## TiPtSO3 in Cm
HSEsol results
theoretical energy gap: 0.00 eV

## Pd3Au4(010) surface in Immm, 9.8 Å thick
HSEsol results
theoretical energy gap: 0.00 eV

## PdAuSn6Sb2, (100) film, about 12 Å thick (on the ordered crystal's own axes)
HSE06 results
theoretical energy gap: 0.00 eV

## Ti2VS4Te2 in C2/m
HSE06+D3(BJ) results
theoretical energy gap: 0.00 eV

## Ba2Ag4BiAs3 in P-4m2
r²SCAN results
theoretical energy gap: 0.00 eV

## Y3IrO7 in Cmcm
r2SCAN+rVV10 results
theoretical energy gap: 0.00 eV

## BaPbMgF6 in Cmcm
TPSSh results
theoretical energy gap: 6.12 eV

## BaIrP in Cmce
HLE17 results
theoretical energy gap: 0.00 eV

## Li2CuSn2, (001) film, about 10 Å thick
HSE06 results
theoretical energy gap: 0.00 eV

## MgScZnIn in F-43m, (110) surface, 7.2 Å film
HSE06 results
theoretical energy gap: 0.00 eV

## Ru2IrO6(10-10) surface in P-3m1, 11.9 Å thick
PBEsol results
theoretical energy gap: 0.00 eV

## Cu2ZnSiS2Te2 in Fmm2
PBEsol results
remark: doubtful: the gap is so narrow that the bands may be crossed or inverted
theoretical energy gap: 0.09 eV

## AgSnInSe3(110) surface in Cmcm, 11.3 Å thick
HISS results
theoretical energy gap: 1.24 eV

## ZrTe2 in P63mc, sheet, 3 layers
LDA results
theoretical energy gap: 0.00 eV

## SrLa2Mg3Pd6Hg3 in F222
AM05 results
theoretical energy gap: 0.00 eV

## In3NAsSb(010) surface in Cm, 8.2 Å thick
HSE06 results
theoretical energy gap: 1.19 eV